PBEsol on HSE06 geometries predicts that an O vacancy (charge 0; 3.5 Å into the amorphous SiO2 from the interface; nearest its centre are Si at 1.4 Å, Si at 1.6 Å and O at 2.3 Å) in a stack of monoclinic HfO2(001) on amorphous SiO2 (remark: atoms' shifts narrowly missed their lab check; one small model of the interface) has a change in O 1s binding energy on introducing the defect (initial-state model, single atom, higher in value of 2 kinds of site 2.6 Å from the defect centre) of 0.07 eV, an O 1s ΔBE due to the defect (initial state, single atom, r = 2.9 Å from the defect centre) of 0.11 eV, an O 1s ΔBE due to the defect (initial state, single atom, r = 3.7 Å from the defect centre) of 0.04 eV, a Si 2p ΔBE due to the defect (initial state, single atom, r = 3.7 Å from the defect centre) of 0.07 eV, an initial-state contribution to the defect-induced Si 2p binding-energy shift ΔE_B of an individual atom 3.9 Å from the defect center (algebraically lower of 2 distinct shifts at that distance) of -0.05 eV and a change in Si 2p binding energy on introducing the defect (initial-state model, single atom, higher in value of 2 kinds of site 3.9 Å from the defect centre) of 0.16 eV.

PBEsol on HSE06 geometries gives a Si dangling bond (backed by three Si, a centre of the Pb family) (charge -1; 0.7 Å into the Si from the interface; nearest its centre are Si at 0.0 Å, Si at 2.3 Å and Si at 2.3 Å) in a stack of Si(001)–SiO2 interface model 3 (remark: atoms' shifts narrowly missed their lab check; one small model of the interface) a change in O 1s binding energy on introducing the defect (initial-state model, single atom, higher in value of 2 kinds of site 3.5 Å from the defect centre) of -0.34 eV, a Si 2p ΔBE due to the defect (initial state, single atom, r = 3.6 Å from the defect centre) of -0.36 eV, a Si 2p ΔBE due to the defect (initial state, single atom, r = 3.7 Å from the defect centre) of -0.37 eV, a Si 2p ΔBE due to the defect (initial state, single atom, r = 3.8 Å from the defect centre) of -0.38 eV, an O 1s ΔBE due to the defect (initial state, single atom, r = 3.9 Å from the defect centre) of -0.34 eV and an O 1s ΔBE due to the defect (initial state, single atom, r = 4.0 Å from the defect centre) of -0.37 eV.